crystal & space group & case & theory & remark & result \\
\hline
ScHOSe & P21/m & - & PBEsol & without LO-TO splitting & highest phonon wavenumber at q = 0 (without LO–TO splitting) 3407 cm⁻¹ \\
Sc2C & P-3m1 & -2.25% (0001) biaxial strain, out-of-plane dimension fixed & rVV10 & - & computed Eg 0.00 eV \\
MnSO4 & Cmcm & -2.4% equibiaxial strain in (001) & PBEsol & without LO-TO splitting & highest phonon wavenumber at q = 0 (without LO–TO splitting) 1210 cm⁻¹ \\
Be3HgS3Se & Pmm2 & - & PBEsol & - & minimum optical phonon frequency ω_min at the Γ point (imaginary modes negative) 38.62 cm⁻¹ \\
Mo2Co3Si & P63/mmc & - & SCAN & - & density of electronic states g(E) within roughly 0.4 eV on either side of the Fermi level 1.063 states/eV per atom \\
C6H2B2Cl2O4 & P-1 & pressurized to 2 GPa & HSE06+D3 & without LO-TO splitting & highest phonon wavenumber at q = 0 (without LO–TO splitting) 3290 cm⁻¹ \\
Sc4As2SbSe & P2/m & - & LDA & doubtful: it includes the strain energy of another functional's geometry & ΔEf -1.45 eV per atom \\
V2Ca3O8 & C2/m & - & PBEsol & - & conduction-band effective mass 1.92 m_e \\